Calculated properties

compound & symmetry & case & method & remark & result \\
\hline
amorphous InGaZnO4 with 6.9 OH per nm² & - & band of the O-H stretch of weakly hydrogen-bonded OH bonded to Ga (one mode per cell) at the reacting site before the step O-H* + Si(OEt)4 → O-Si(OEt)3* + EtOH, 1.2 nm² cell & GGA-PBEsol & not checked against measurements; one small patch, and a learned potential made the glass & IR intensity per cell with the field normal to the surface 0.0 km/mol \\
theta-Al$_2$O$_3$ & No. 12 & substitutional gallium impurity at the aluminum site complexed with a substitutional hafnium impurity at the aluminum site, 0 charge state, spin-1/2, at Al sites with 4 and 6 O neighbors at average distances of 1.77 and 1.93 Å respectively, near-C1 symmetry & PBEsol on HSE06 geometries & this charge is never the stable one & total spin population on the Al atoms 0.13 electrons; total spin population on the Ga atoms 0.16 electrons; total spin population on the Hf atoms 0.28 electrons; total spin population on the O atoms 0.43 electrons \\